First-principles data

ScAs3Se4Te2 in Cm was studied in PET-OMAD-S+D3(BJ) (machine-learned potential), where its formation energy from the elements equals -0.42 eV/atom. CaNiC2 in Amm2 was studied in PBEsol, where its formation energy from the elements equals -0.21 eV/atom.